DFT results

monolayer TiS3 on Nb(110) by r2SCAN+rVV10 with HSE06 band edges (remark: the sheet didn't stay whole; this method failed a lab check: a barrier's change between two contacts, against spectra) => n-SBH -0.0280 eV, p-SBH 1.14 eV
Pb(110) contact on Tm₂O₃(110) by r2SCAN+rVV10 with HSE06 band edges (remark: this method failed a lab check: a barrier's change between two metals on one substrate; 4f levels left out) => n-SBH 1.84 eV, p-SBH 3.80 eV
Sb(0001) on a SrSnO₃(001) substrate by r2SCAN+rVV10 with HSE06 band edges => n-SBH 0.299 eV
WSi₂N₄ monolayer in contact with Cr(110) by r2SCAN+rVV10 with HSE06 band edges (remark: this method failed a lab check: a barrier's change between two contacts, against spectra) => n-SBH 0.448 eV, p-SBH 2.25 eV
Al(111) contact on ferroelectric orthorhombic HfO₂(210) by r2SCAN+rVV10 with HSE06 band edges (remark: this method failed a lab check: a barrier's change between two metals on one substrate) => n-SBH 1.75 eV, p-SBH 4.29 eV; vs experimental value: Al on HfO2: Schottky barrier for electrons 2.5 eV (ALD film on (100) Si, internal photoemission)
Nb(100) contact on tetragonal ZrO₂(001) by r2SCAN+rVV10 with HSE06 band edges (remark: this method failed a lab check: a barrier's change between two metals on one substrate) => n-SBH 1.25 eV, p-SBH 4.44 eV
Al(110) contact on Ba₂BiSbO₆(101̄4), lattice match 2 by r2SCAN+rVV10 with HSE06 band edges (remark: this method failed a lab check: a barrier's change between two metals on one substrate) => n-SBH 0.855 eV, p-SBH 1.85 eV
P42/mnm TaO2(100) on Fm-3m MgO(100) by r2SCAN+rVV10 with HSE06 band edges (remark: this method failed a lab check: a barrier's change between two metals on one substrate) => n-SBH 2.90 eV, p-SBH 3.79 eV
Ca(110) contact on Cu₂SiSe₃(010) by r2SCAN+rVV10 with HSE06 band edges (remark: this method failed a lab check: a barrier's change between two metals on one substrate) => n-SBH 0.135 eV, p-SBH 1.28 eV
TbHg(110) contact on CaMg₂As₂(0001) by r2SCAN+rVV10 with HSE06 band edges (remark: this method failed a lab check: a barrier's change between two metals on one substrate; 4f levels left out) => n-SBH 0.939 eV, p-SBH 0.903 eV
P63/mmc Mg(0001) on C2/m In2Si2O7(110) by r2SCAN+rVV10 with HSE06 band edges (remark: this method failed a lab check: a barrier's change between two metals on one substrate) => n-SBH 0.223 eV, p-SBH 4.56 eV
Ti5Si3 on InAlP2(110) by r2SCAN with HSE06 band edges (remark: this method failed a lab check: a barrier's change between two contacts on one III–V crystal; this method failed a lab check: a barrier's change between two nitrides or other such compounds on Si or Ge) => n-SBH 0.847 eV, p-SBH 1.39 eV
Sn/Ge(111) interface by r2SCAN with HSE06 band edges => n-SBH 0.726 eV, p-SBH -0.0735 eV
MnPt(001) contact on PtP₂(100) by r2SCAN+rVV10 with HSE06 band edges (remark: this method failed a lab check: a barrier's change between two metals on one substrate) => n-SBH 1.03 eV, p-SBH 0.730 eV
I4/mmm Pt2Si(101) on I41/amd LuPO4(100) by r2SCAN+rVV10 with HSE06 band edges (remark: this method failed a lab check: a barrier's change between two metals on one substrate) => n-SBH 3.96 eV, p-SBH 4.33 eV
I4/mmm TiAl3(001) on Fm-3m GeTe(100) by r2SCAN+rVV10 with HSE06 band edges (remark: this method failed a lab check: a barrier's change between two metals on one substrate) => n-SBH 0.299 eV, p-SBH -0.0178 eV
Pt(100) contact on In₂S₃(001) by r2SCAN+rVV10 with HSE06 band edges (remark: this method failed a lab check: a barrier's change between two metals on one substrate) => n-SBH -0.0487 eV, p-SBH 1.98 eV
HfS₂ monolayer in contact with NiTe₂ by r2SCAN+rVV10 with HSE06 band edges (remark: this method failed a lab check: a barrier's change between two contacts, against spectra) => n-SBH 0.288 eV, p-SBH 1.76 eV
PtIn₂(111) contact on Si(111) by r2SCAN+rVV10 with HSE06 band edges (remark: this method failed a lab check: a barrier's change between two metals on one substrate) => n-SBH 0.788 eV, p-SBH 0.328 eV
ScAl₃(110) contact on c-BN(110) by r2SCAN+rVV10 with HSE06 band edges (remark: this method failed a lab check: a barrier's change between two metals on one substrate) => n-SBH 2.48 eV, p-SBH 3.31 eV
Ca(111) contact on K₂PtS₂(011) by r2SCAN+rVV10 with HSE06 band edges (remark: this method failed a lab check: a barrier's change between two metals on one substrate) => n-SBH 0.435 eV, p-SBH 1.97 eV
LaSe(100) contact on Y₂Ti₂O₇(100) by r2SCAN+rVV10 with HSE06 band edges (remark: this method failed a lab check: a barrier's change between two metals on one substrate) => n-SBH 0.357 eV, p-SBH 4.14 eV
Cu(100) contact on Cu₂WS₄(001) by r2SCAN+rVV10 with HSE06 band edges (remark: this method failed a lab check: a barrier's change between two metals on one substrate) => n-SBH 0.556 eV, p-SBH 1.75 eV
SrHg(110) contact on Bi₂MoO₆(100) by r2SCAN+rVV10 with HSE06 band edges (remark: this method failed a lab check: a barrier's change between two metals on one substrate) => n-SBH 0.0515 eV, p-SBH 2.99 eV
RuAl(110) contact on Sr₂GeSe₄(010) by r2SCAN+rVV10 with HSE06 band edges (remark: this method failed a lab check: a barrier's change between two metals on one substrate) => n-SBH 0.744 eV, p-SBH 1.89 eV
V(100) contact on MgSiAs₂(001) by r2SCAN+rVV10 with HSE06 band edges (remark: this method failed a lab check: a barrier's change between two metals on one substrate) => n-SBH 0.693 eV, p-SBH 1.06 eV
WSSe monolayer (S side down) in contact with VS₂ by r2SCAN+rVV10 with HSE06 band edges (remark: this method failed a lab check: a barrier's change between two contacts, against spectra) => n-SBH 1.42 eV, p-SBH 0.507 eV
Zn(0001) contact on Na₂S(111) by r2SCAN+rVV10 with HSE06 band edges (remark: this method failed a lab check: a barrier's change between two metals on one substrate) => n-SBH 0.716 eV, p-SBH 2.87 eV
Fm-3m Pt(111) on P-421m AgYTe2(100), fit 3 by r2SCAN+rVV10 with HSE06 band edges (remark: this method failed a lab check: a barrier's change between two metals on one substrate) => n-SBH 0.962 eV, p-SBH 0.475 eV
Cmcm NbB(010) on Ibam Ba2ZnBi2(010) by r2SCAN+rVV10 with HSE06 band edges (remark: this method failed a lab check: a barrier's change between two metals on one substrate) => n-SBH 0.0604 eV, p-SBH -0.0286 eV
LaSi₂/Ge(100) interface by r2SCAN with HSE06 band edges => n-SBH 0.380 eV, p-SBH 0.273 eV
P-6m2 WC(10-10) on Pm-3m Ca3PN(110) by r2SCAN+rVV10 with HSE06 band edges (remark: this method failed a lab check: a barrier's change between two metals on one substrate) => n-SBH 1.70 eV, p-SBH -0.0770 eV